Computed values

Formula  Symmetry  Case  Method  Remark  Result  experimental value
ScTiSbO6  P-31c  Sb on Ti's site  DD-RSH-CAM  further charges may be stable  trap depth Ec − Et (+1/0) 1.25 eV  -
2H-CrSe2  -  -  r2SCAN + SOC  -  Cr orbital moment for magnetization along the c axis 0.002 Bohr magnetons; Se orbital moment for magnetization along the c axis 0.005 Bohr magnetons; Cr orbital magnetic moment (spin quantization axis along [120]) 0.013 Bohr magnetons; Se orbital magnetic moment (spin quantization axis along [120]) 0.006 Bohr magnetons  -
nalipoite (Li2NaO4P)  -  holes  HSE06 + SOC  The holes are so heavy that they may hop rather than move in bands, which the calculation assumes  peak τ-scaled power factor σS²/τ at 600 K 18 ×10¹⁰ W/(m K² s); peak τ-scaled power factor σS²/τ at 900 K 17 ×10¹⁰ W/(m K² s)  -
Nb2Se4Te2Ti  Cm, #8  -  r2SCAN+rVV10  -  μ0M 0.091 T; P(EF) -54 %  -
IrRu2W  Ama2, #40  -  DFT (r2SCAN)  -  (Vxx − Vyy)/Vzz at the W site 0.07; principal EFG component Vzz at the Ir site -8.69 ×10²¹ V/m²; (Vxx − Vyy)/Vzz at the Ir site 0.33; magnitude of the Ir quadrupole coupling constant 171 MHz; highest zero-field quadrupole resonance frequency of the Ir nuclei 87.3 MHz  -
Br7K2Mn2  P-1, #2  -  hybrid DFT (HSE06)  -  calculated band gap 0.7 eV  -
Al6F21NaRb2  C2, #5  Al-site vanadium, Wyckoff position 4c at (0.19, 0.22, 0.31), growth conditions giving the defect its lowest formation energy  r2SCAN with HSE06 band edges  By its imaginary polar vibration the perfect crystal would distort at 0 K, and these numbers are for the undistorted form  formation energy E_f of the defect with charge +2 for a Fermi level at the top of the valence band -5.07 eV; formation energy E_f of the defect with charge +1 for a Fermi level at the top of the valence band -3.62 eV; formation energy E_f of the defect with charge 0 for a Fermi level at the top of the valence band 0.22 eV; formation energy E_f of the defect with charge -1 for a Fermi level at the top of the valence band 7.11 eV  -
HfTe2  R-3m, #166  -  r2SCAN+rVV10  -  luminous transmittance of a 10 nm thick film 48 %  -
AsInSr  Pnma, #62  conduction-band electrons  r2SCAN + SOC  The undoped crystal's own electrons and holes change the coefficient by 10 μV/K or more up to 10²⁰ per cm³ at 300 K, up to 10²¹ at 600 K and up to 10²¹ at 900 K, and the second set's often at heavier doping and lower temperature too. Those values hang on the overlap, and on giving electrons and holes the same relaxation time. r2SCAN can close a real gap. HSE06 gives these bands no gap  S (900 K, doping 1e+18 cm⁻³) -2 μV K⁻¹; S (900 K, doping 1e+19 cm⁻³) -3 μV K⁻¹  -
CdSb  Pbca, #61  -  AM05  -  heat of formation 0.0 eV/atom  formation enthalpy -0.0746 eV/atom (298 K)
Al7GaO12  R-3, #148  Ga-site Mg (MgGa), growth conditions most conducive to defect formation  r2SCAN with HSE06 band edges  further charges may be stable  formation energy for EF in the middle of the band gap -0.09 eV  -
Ir2Ta  C2/m, #12  -  DFT (r2SCAN)  -  (Vxx − Vyy)/Vzz at the Ta site 0.11  -
GaHfIrPd  I-4m2, #119  -  DFT (r2SCAN)  -  magnitude of the Ir quadrupole coupling constant 251 MHz; highest zero-field quadrupole resonance frequency of the Ir nuclei 125 MHz; principal EFG component Vzz at the Pd site -0.49 ×10²¹ V/m²; magnitude of the Pd quadrupole coupling constant 7.81 MHz; highest zero-field quadrupole resonance frequency of the Pd nuclei 2.34 MHz  -
CaFe2P2  I4/mmm, #139  -  r2SCAN + SOC  -  magneto-crystalline anisotropy energy density K_MCA 0.069 MJ/m³; magnetocrystalline energy 0.017 meV per magnetic atom  -
Ba2GeO4  P21/c, #14  Ge-site Sb (SbGe), growth conditions most conducive to defect formation  r2SCAN with HSE06 band edges  -  formation energy E_f of the defect with charge +1 for a Fermi level at the top of the valence band -2.11 eV; formation energy E_f of the defect with charge 0 for a Fermi level at the top of the valence band 1.46 eV; formation energy E_f of the defect with charge -1 for a Fermi level at the top of the valence band 4.79 eV; formation energy E_f of the defect with charge -2 for a Fermi level at the top of the valence band 9.97 eV; formation energy E_f of the defect with charge -3 for a Fermi level at the top of the valence band 15.36 eV  -
Mn3VZr2  P63/mmc, #194  -  r2SCAN + SOC  -  magneto-crystalline anisotropy energy density K_MCA -0.48 MJ/m³; magnetocrystalline energy -0.075 meV per magnetic atom  -